Computed values

Q: What does r2SCAN meta-GGA give for CoSeTe [P213]?
A: The Vzz at the Se nucleus is 23.4 ×10²¹ V/m² and the EFG asymmetry parameter η at the Se site is 0.00.

Q: What does r2SCAN+rVV10 give for AgBa2I2S2 [I4/mmm]?
A: The Vzz at the Ag nucleus is 2.50 ×10²¹ V/m², the EFG asymmetry parameter η at the Ag site is 0.00, the Vzz at the Ba nucleus is -2.67 ×10²¹ V/m², the EFG asymmetry parameter η at the Ba site is 0.00, the size of the Ba NMR quadrupolar coupling CQ is 15.2 MHz and the highest nuclear quadrupole resonance frequency of barium is 7.61 MHz.

Task: estimate the r2SCAN meta-GGA result for AgAlLa2S5 [Cmc21].
Answer: Vzz at the Ag nucleus 2.28 ×10²¹ V/m², EFG asymmetry parameter η at the Ag site 0.62, Vzz at the Al nucleus 0.47 ×10²¹ V/m², EFG asymmetry parameter η at the Al site 0.17, size of the Al NMR quadrupolar coupling CQ 1.66 MHz and highest nuclear quadrupole resonance frequency of aluminum 0.494 MHz

Task: estimate the r2SCAN meta-GGA result for Ga2In2IrSr [Pmma].
Answer: Vzz at the Sr nucleus 4.18 ×10²¹ V/m², EFG asymmetry parameter η at the Sr site 0.80, size of the Sr NMR quadrupolar coupling CQ 30.8 MHz, highest nuclear quadrupole resonance frequency of strontium 4.86 MHz, Vzz at the In nucleus 9.14 ×10²¹ V/m² and EFG asymmetry parameter η at the In site 0.12